Computed values

Compound; Case; Method; Remark; Energy barrier to polarisation reversal, ΔEb [meV per formula unit]
polar orthorhombic (Pca21) HfO2 with Al on 6.25% of the cation sites and compensating vacancies on 1.56% of the O sites; (001) film at -1% biaxial strain, one quasi-random Hf30Al2O63 cell, lowest unconstrained path found for polarization reversal in 32 formula units; GGA-PBEsol; "not checked against measurements; the path passes a structure below both polar states"; 37.2
wurtzite-type GaN with zinc substituted on 12.5% and molybdenum on 4.17% of the cation sites; stress-free, one quasi-random Ga40Zn6Mo2N48 cell, uniform polarization reversal through the layered hexagonal structure; HSE06 on r2SCAN+rVV10 geometries; not checked against measurements; 367.5